## P21/c-ZrO$_2$, film constrained in plane to the (001) net of the polar phase, biaxially strained by +3%, in its own energetically favored orientation
r2SCAN+rVV10 results
average Bader charge of Zr: 2.68 e
average Bader charge of O: -1.34 e